DFT results

According to PBEsol, SrZrNi2 [P4/mmm] has a formation energy of -0.2 eV/atom.
At the SCAN level, monoclinic ZrTaVSi6 [P2] shows a formation energy of -0.4 eV/atom.